Computed values

r2SCAN run on FeRh9Ir2 [P4/mmm, #123] finished: net magnetic moment μ = 0.00 μB/atom
r2SCAN+rVV10 run on La4FeBi2 [I4/mmm, #139] finished: C11 = 94.1 GPa, C12 = 27.2 GPa, C13 = 38.1 GPa, C33 = 96.7 GPa, C44 = 23.2 GPa, C66 = 41.2 GPa
r2SCAN shifted to the HSE06 gap with spin–orbit coupling run on AgBi2S3Cl [P21/m, #11] finished: refractive index n for 589 nm light polarised at 48° to the c axis = 3.68, refractive index along the b axis at 589 nm = 4.61, real part of the refractive index at 589 nm with the electric field 35° off the a axis = 4.63
r2SCAN+rVV10 run on KLi3Ca4Cl12 [Im-3, #204] finished: d_NN(Li–Cl) = 2.50 Å, d_NN(Ca–Cl) = 2.71 Å, d_NN(K–Cl) = 3.58 Å
r2SCAN run on FeCoZnGe [I-4m2, #119] finished: product of resistivity and electron mean free path along the least favourable axis = 28.4 ×10⁻¹⁶ Ω m²
r2SCAN run on Nb5SnB2 [I4/mcm] finished: DOS at the Fermi level (SOC included) = 0.42 per eV per atom
r2SCAN+rVV10 run on Rb6Au2ICl3 [C2/m] finished: avg. Bader vol. (Rb) = 29.3 Å^3, avg. Bader vol. (Au) = 52.4 Å^3, avg. Bader vol. (I) = 59.0 Å^3, avg. Bader vol. (Cl) = 40.8 Å^3
r2SCAN+rVV10 run on Ba2H2O [Ibam] finished: d_NN(Ba–O) = 2.51 Å, d_NN(Ba–H) = 2.78 Å
r2SCAN+rVV10 run on AuAlSe2 [P42/m, #84] finished: C16 = 1.1 GPa
r2SCAN run on Pd4Zn3In [R-3m, #166] finished: d_NN(Pd–Zn) = 2.58 Å, d_NN(Pd–In) = 2.72 Å
r2SCAN+rVV10 run on ZnNb4Te8 [F-43m, #216] finished: density-of-states mass of conduction electrons = 4.4 m_0, electron effective density of states (Nc) at 300 K = 2.3e+20 per cm³, CB1–CB2 separation within the CBM spin channel = 0.11 eV, opposite-spin CB edge relative to the overall CB minimum = 0.01 eV, effective mass of a hole (m*_h) = 0.60 m_0, valence-band density-of-states effective mass = 1.0 m_0
r2SCAN run on HfRh6Si4 [P-6m2, #187] finished: d_NN(Rh–Si) = 2.36 Å, d_NN(Hf–Rh) = 2.98 Å
r2SCAN run on Mg4TiPt5 [P4/mmm] finished: CIE L* = 83, CIELAB a* = 0.00, b* (CIELAB color) = 6, CIELAB chroma C* = 6
r2SCAN+rVV10 run on K3BiAs6Se12 [P-3, #147] finished: pressure derivative of the band gap = -47.4 meV/GPa, calculated slope of E_g versus the natural logarithm of volume = 0.85 eV, calculated direct-gap volume deformation potential a_V = 0.85 eV, bulk modulus (K) = 17.8 GPa
r2SCAN run on PrNi3In6 [Pmmn, #59] finished: G = 44.4 GPa, modulus of elasticity = 114 GPa, Poisson's ratio ν = 0.28, D_calc = 8.39 g/cm^3, bulk modulus (K) = 86.4 GPa, universal anisotropy index A^U = 0.22
r2SCAN+rVV10 run on GaSnSe2 [I4/mcm] finished: density of states at the Fermi level = 0.30 per eV per atom
r2SCAN run on Sc2Cu2Bi [P4/mbm] finished: product of resistivity and electron mean free path along the least favourable axis = 46.9 ×10⁻¹⁶ Ω m²
r2SCAN run on Ba6PtZn2 [P21/c, #14] finished: net magnetic moment μ = 0.01 μB/atom
r2SCAN run on Y2RuAl3 [R-3m, #166] finished: real part ε_1 of the complex permittivity for 633 nm light = -5.0, imaginary part of the dielectric constant at a wavelength of 633 nm = 16
r2SCAN run on Ce2VWN6 [P21/c, #14] finished: product of resistivity and electron mean free path along the least favourable axis = 22.2 ×10⁻¹⁶ Ω m²
r2SCAN+U run on Li7Fe5O12 [C2] finished: volume = 8.7 Å³ per atom
r2SCAN run on Nb3NiAl3Ge2 [P-62m, #189] finished: ε_2^inter(0.5 eV) = 50, ε_2^inter(0.75 eV) = 35, ε_2^inter(1 eV) = 36, ε_2^inter(1.25 eV) = 37, ε_2^inter(1.5 eV) = 47, ε_2^inter(2 eV) = 17
r2SCAN+U run on Ba3NpZr2O9 [P-3m1] finished: volume = 15.7 Å³ per atom
r2SCAN run on La2Mg3Ni2Zn [Cm, #8] finished: C44 = 52.0 GPa, C55 = 35.2 GPa, C66 = 9.8 GPa, C15 = 3.2 GPa, C25 = -2.6 GPa, C35 = 1.7 GPa